{"compound": "Ag2Na3H5", "space_group": "C2/m", "system": "keeping the K2Na3H5 lattice", "method": "GW (G₀W₀@r²SCAN)", "theoretical E_gap [eV]": 2.57}
{"compound": "Ba5Sb2OTe", "space_group": "P4/mmm", "system": "keeping the Ba5Sb2OSe lattice", "method": "HSE06", "theoretical E_gap [eV]": 1.05}
{"compound": "LuOBr", "space_group": "P4/nmm", "method": "DSH", "theoretical E_gap [eV]": 6.62}
{"compound": "ZrPt8", "space_group": "I4/mmm", "method": "r²SCAN-L", "DOS within ~0.2 eV of E_F [states/eV per atom]": 0.961}
{"compound": "AlInGa2N2As2", "space_group": "Pm", "system": "+4.5% biaxial strain in the (001) plane, other dimensions held", "method": "r2SCAN", "remark": "without LO-TO splitting", "ω_max(Γ) [cm-1]": 524}
{"compound": "Hg2PCl2", "space_group": "C2/m", "method": "r²SCAN+rVV10", "theoretical lowest direct band-gap energy E_dir [eV]": 2.457}
{"compound": "LaBrI2", "space_group": "Cmcm", "system": "+1.5% (010) biaxial strain", "method": "rVV10", "strain energy [meV per atom]": 3.272, "mean in-plane stress (negative in compression) [GPa]": 0.913}
{"compound": "Ca3Zn2Ga", "space_group": "P4/mmm", "system": "+0.5% (100) biaxial strain", "method": "HSE06", "remark": "without LO-TO splitting", "ω_max(Γ) [cm-1]": 181}
{"compound": "CrSnO4", "space_group": "P213", "method": "r²SCAN+rVV10", "mean atomic volume [A^3/atom]": 13.9}
{"compound": "Na2MgSnBr6", "space_group": "R3", "method": "PBEsol", "K_0 [GPa]": 25}
{"compound": "rhombohedral Ba2BiSbO6", "system": "-2% (0001) biaxial strain", "method": "r2SCAN", "strain energy [meV per atom]": 8.827, "mean in-plane stress (negative in compression) [GPa]": -4.470}
{"compound": "CdCN2", "space_group": "R-3m", "system": "+0.75% axial strain in the [11-20] direction", "method": "r2SCAN", "theoretical E_gap [eV]": 2.75}
{"compound": "Ag2ZnSiTe4", "space_group": "I-4", "system": "keeping the Ag2ZnTiTe4 lattice", "method": "HSE06", "theoretical E_gap [eV]": 1.47}
{"compound": "HfSnO4", "space_group": "I-4m2", "method": "r²SCAN+D3(BJ)", "average electronic part of the relative permittivity": 3.806, "n_avg (long-wavelength limit, mean over directions)": 1.951, "optical anisotropy Δn (n_e − n_o)": 0.013}
{"compound": "Sc2C", "space_group": "P-3m1", "method": "HISS", "theoretical E_gap [eV]": 0.00}
{"compound": "Ba2PdCuP2", "space_group": "P-6m2", "method": "r²SCAN-L", "formation energy from the elements [eV atom⁻¹]": -0.95}
{"compound": "LaRuAs2", "space_group": "R-3m", "method": "HSE06", "theoretical E_gap [eV]": 0.00}
{"compound": "LiGaSSe", "space_group": "I212121", "system": "-3% (010) biaxial strain", "method": "r²SCANh", "theoretical E_gap [eV]": 3.85}
{"compound": "Mg2CdTe3", "space_group": "Cmc21", "method": "PBEsol", "mean atomic volume [A^3/atom]": 33.6}
{"compound": "PbZn3TeSeS2", "space_group": "Pm", "method": "PBEsol", "formation energy from the elements [eV atom⁻¹]": -0.49}
{"compound": "NaTlS2", "space_group": "P-6m2", "method": "PBEsol", "remark": "without LO-TO splitting", "ω_max(Γ) [cm-1]": 391}
{"compound": "RuB2", "space_group": "Pmmn", "system": "sheared by +1.5% between the [001] and [100] axes", "method": "r2SCAN", "remark": "without LO-TO splitting", "ω_max(Γ) [cm-1]": 833}
{"compound": "MgCdSeTe", "space_group": "R3m", "system": "at 4 GPa", "method": "PBEsol", "theoretical E_gap [eV]": 1.08}
{"compound": "Rb2MgCdAs2", "space_group": "P-4m2", "method": "PET-MAD-S 1.6 (machine-learned potential)", "mean atomic volume [A^3/atom]": 29.0}
{"compound": "NaGaI4", "space_group": "I-4", "method": "r2SCAN", "mean atomic volume [A^3/atom]": 46.8}
{"compound": "Zr3S2Se4", "space_group": "P3m1", "method": "HLE17", "hole conductivity effective mass (directional harmonic mean) [m₀]": 0.349}
{"compound": "Ba2SnPbO6", "space_group": "C2/m", "system": "+2% [100] uniaxial strain, lateral dimensions fixed", "method": "PBEsol", "theoretical lowest direct band-gap energy E_dir [eV]": 0.503}
{"compound": "Al5N2P2As", "space_group": "R3m", "system": "-2% uniaxial strain along [1-100]", "method": "HSE06", "theoretical E_gap [eV]": 0.00}
{"compound": "WV2S2Se4", "space_group": "Cm", "method": "PBEsol+SOC", "DOS within ~0.2 eV of E_F [states/eV per atom]": 0.482, "largest atomic spin magnetic moment [Bohr magnetons]": 0.641, "maximum absolute local orbital moment [Bohr magnetons]": 0.005}
{"compound": "Nb5Mo3", "space_group": "Cmmm", "method": "SevenNet-0 (machine-learned potential)", "remark": "without LO-TO splitting", "ω_max(Γ) [cm-1]": 193}
{"compound": "fcc Cu", "system": "+1.5% biaxial (110) strain at constant perpendicular cell length", "method": "r2SCAN", "e-ph coupling constant": 0.136, "electron mean free path (EMFP) at 300 K [nm]": 37.73, "experimental value": "unstrained Cu (Fm-3m): electron–phonon coupling constant = 0.13 (average over Fermi surface)"}
{"compound": "B2 CoGa", "space_group": "Pm-3m", "method": "optB86b-vdW", "DOS within ~0.2 eV of E_F [states/eV per atom]": 0.725, "average Fermi velocity [10⁵ m/s]": 2.617, "orientationally averaged unscreened plasma frequency [eV]": 4.190, "direction-averaged resistivity scaling figure of merit (ρ_0λ) [10⁻¹⁶ Ω m²]": 13.93}